WZ aluminum arsenide, silicon on the arsenic site, 1 in every 24 substituted / PET-MAD-S 1.6 (machine-learned potential) / substitution energy: 2.16 eV
Ag2Se [P212121], Te substituting for Se, 1 in 8 / GGA-PBEsol / substitution energy: 0.14 eV